formula; space group; system; theory; ε⊥ (normal to the (001) plane) [%]
IrBaK2O4; I-4m2; (001) biaxial strain, ε = -2%; DFT-HSE06; 1.273